chlorinated monoclinic HfO2(-111) with 2.3 terminal and 6.9 bridging Cl per nm², one impact of a neutral 50 eV Ar atom, incident along the normal, aimed at a point 0.1 Å from the highest Hf atom, on a line that passes 0.10 Å from Hf at the top and 1.27 Å from O 1.5 Å below the top, slab at 0 K, at the moment of the greatest force on the projectile
functional: PBEsol on r²SCAN geometries
remark: not checked against measurements; one trajectory, not a mean
PE vs. resting slab + distant projectile: 37.94 eV

Si(100)-(2×1)-Cl (one per dimer atom) with 3.4 F per nm² in place of Cl, one impact of a neutral 25 eV Ar atom, at the instant of maximum force on the projectile, normal incidence onto a 0 K slab, aimed 0.1 Å from the highest Si, flight line 0.58 Å from F (1.5 Å above the top) and 0.10 Å from Si (at the top)
functional: r²SCAN+rVV10 on r²SCAN geometries
remark: not checked against measurements; one trajectory, not a mean
PE vs. resting slab + distant projectile: 8.60 eV

α-cristobalite SiO2(101) with 4.9 single silanols per nm², after adding 2.5 HF per nm², one impact of a neutral 50 eV Ar atom, incident along the normal, on a line that passes 1.30 Å from O 1.1 Å below the top and 0.26 Å from Si 2.1 Å below the top, slab at 0 K, at the moment of the greatest force on the projectile
functional: PBEsol on r²SCAN geometries
remark: not checked against measurements; one trajectory, not a mean
PE vs. resting slab + distant projectile: 25.10 eV

bare W(110), one impact of a neutral 50 eV Ar atom, incident at 55° from the normal, on a line that passes 1.26 Å from W at the top and 1.01 Å from W at the top, slab at 0 K, at the moment of the greatest force on the projectile
functional: r²SCAN
remark: not checked against measurements; one trajectory, not a mean
PE vs. resting slab + distant projectile: 17.42 eV

pristine (100) facet of TiN, one impact of a neutral 50 eV Ar atom, incident at 55° from the normal, on a line that passes 1.00 Å from N at the top and 0.68 Å from Ti 0.2 Å below the top, slab at 0 K, at the moment of the greatest force on the projectile
functional: PBEsol on r²SCAN geometries
remark: not checked against measurements; one trajectory, not a mean
PE vs. resting slab + distant projectile: 17.20 eV